Calculated properties

- SnInAg2Sb2 (space group R3m), -2.25% [0001] uniaxial strain: AM05 density of states N(E) averaged over approximately E_F ± 0.2 eV 0.386 states/eV per atom
- Zn4SeS2Te (space group I-4), +2% biaxial strain in the (100) plane: r²SCAN unit-cell edge length c 11.47 Å, ρ_calc 4.857 g/cm3, average nearest-neighbour interatomic distance 2.409 Å, shortest S–neighbor distance in the first coordination shell 2.361 Å, distance from S to its farthest first-shell neighbor 2.380 Å, lattice strain perpendicular to the (100) planes -2.349 %
- Al5CoY (space group P4/mmm): GGA-PBEsol elastic tensor component C33 213.1 GPa, elastic tensor component C44 70.23 GPa, Poisson's ratio ν_H in the Hill approximation 0.198, polycrystalline P-wave velocity 7.085 km s⁻¹, aggregate shear-wave velocity V_S 4.347 km s⁻¹, θ_D from elastic constants 557.1 K
- AuV (space group Pmma), keeping the VPt lattice: r²SCAN density of states N(E) averaged over approximately E_F ± 0.2 eV 0.907 states/eV per atom, average Fermi velocity 2.985 10⁵ m/s